Calculated properties

DFT-r2SCAN gives TlRbO₂ (R3̄m) a specific heat c_v at 298 K of 0.278 kJ/(kg K).